First-principles data

Calculations on sapphire (alumina) with RPBE (remark: doubtful: it includes the strain energy of another functional's geometry) yield an energy of formation of -2.79 eV/atom. When it is measured, the formation enthalpy is -1675 kJ/mol (corundum, 298 K).